When ordered SnSe0.5Te0.5 [R-3m, #166] is calculated with LDA (remark: doubtful: it includes the strain energy of another functional's geometry), the formation enthalpy is -0.35 eV/atom.